According to r²SCAN, trigonal Cs₃As₅O₉ [P31m] has a mass density of 3.94 g/cm³, an E_compound − E_competing phases of -24 meV per atom and a cohesive energy per atom of 3.98 eV/atom.
According to r²SCAN, the (112) surface of MnFe4SiB2 [I4/mcm] has a specific surface energy of 2.4 J m⁻².
According to RPBE, the (010) surface of Cu2CdGeTe3Se [Cm] (remark: relaxed again to a volume 9% larger than its try's) has an E_ads(C) from RPBE of 4.12 eV.
According to r²SCAN, monoclinic SnIn₄O₈ [C2/m] has a bulk modulus B of 89 GPa.
At the r2SCAN+U+rVV10 level, a (311̄)-oriented surface of monoclinic PtLa₄O₈ [C2/m] (remark: perhaps lowered by a distortion) shows a specific surface energy of 1.1 J m⁻².
At the r2SCAN+rVV10 level, the (221) surface of Y3AlS6 [Cmc21] shows a specific surface energy of 0.8 J m⁻².
At the HSE06+D3 level, orthorhombic Te₂SO₇ [Pmn2₁] shows a magnetization M of 0.0 μB per atom.
At the r²SCAN level, chalcopyrite AlCuSe₂ [I4̄2d] shows a magnetization M of 0.0 μB per atom.